Calculated properties

Ag8MgAs7Se16 (space group P-1) was studied in r²SCANh, where its calculated band gap equals 0.00 eV.

Si2BAs (space group I-42d) was studied in DFT-HSE06, where its calculated band gap equals 0.63 eV.